Calculated properties

B3N2Sb (No. 156) by DFT (r2SCAN) -> volume per atom 10.3 A^3/atom